Computed values

At the DFT-LDA level, Sr2Hf3O8 [C2/m] (at 3 GPa) shows a theoretical Eg of 4.2 eV. At the OFR2 level, Ge4Se5Sr [Immm] shows a theoretical Eg of 0.6 eV.